Calculated properties

Within HSE06, TlHoO<sub>2</sub> (R-3m, No. 166) (remark: 4f levels left out) is found to have a theoretical band gap E<sub>g</sub> of 2.19 eV.

Within r²SCAN, Ta<sub>6</sub>W<sub>5</sub>Bi<sub>2</sub> (I4/mmm, No. 139) is found to have a net magnetization of 0.00 μ_B/atom.

Within r²SCAN, Cu<sub>2</sub>ZnSiTe<sub>4</sub> (Pc, No. 7) is found to have a net magnetization of 0.00 μ_B/atom.

CsY<sub>10</sub>O<sub>10</sub> (P4/nmm, No. 129) was studied in r2SCAN+rVV10, where its maximum local magnetic moment equals 0.13 μB, its μ<sub>0M</sub> equals 0.02 T and its abs((N_↑ − N_↓)/(N_↑ + N_↓)) at E<sub>F</sub> equals 3 %.

Within r²SCAN, Pt2Zn (P2/m) is found to have a formation enthalpy of -0.42 eV atom⁻¹.

Within r²SCAN, NiPSe (Pbcn, No. 60) is found to have a mass density of 5.26 g/cm3, an energy relative to the most stable decomposition products of 28 meV per atom and an E<sub>coh</sub> of 3.87 eV atom⁻¹.

Ru<sub>4</sub>Te<sub>7</sub>Se (R3, No. 146) was studied in r2SCAN+rVV10, where its mass density equals 8.86 g/cm3 and its E<sub>coh</sub> equals 4.33 eV atom⁻¹.

Sr<sub>2</sub>VO<sub>4</sub> (I4/mmm, No. 139) was studied in r2SCAN+U, where its volume equals 13.2 Å³ per atom.

Within r²SCAN, BaPbO<sub>3</sub> (R-3c, No. 167) is found to have a net magnetization of 0.00 μ_B/atom.

ThTa<sub>4</sub>S<sub>8</sub> (P6<sub>3</sub>/mmc, No. 194) was studied in r²SCAN, where its net magnetization equals 0.00 μ_B/atom.

Within r2SCAN+rVV10, Cs<sub>4</sub>Ga<sub>3</sub>BTe<sub>8</sub> (Cc, No. 9) is found to have a bulk elastic modulus of 22 GPa.

ScNi<sub>4</sub>As<sub>2</sub> (Cmmm, No. 65) was studied in r²SCAN, where its modulus of rigidity equals 31 GPa and its modulus of elasticity equals 87 GPa.

Mg<sub>3</sub>CoO<sub>4</sub> (Pm-3m, No. 221) was studied in r2SCAN+U, where its net magnetization equals 0.00 μ_B/atom.

Within r2SCAN+D4, SiTe<sub>2</sub> (P6<sub>3</sub>mc, No. 186) is found to have a volume of 28.0 Å³ per atom.

CsSc<sub>2</sub>S<sub>3</sub>(01-12) surface (P-3m1, No. 164) was studied in r²SCAN, where its E<sub>surf</sub> equals 0.37 J/m².

NaCu<sub>2</sub>O<sub>4</sub> (P2/c, No. 13) was studied in r²SCAN, where its net magnetization equals 0.00 μ_B/atom.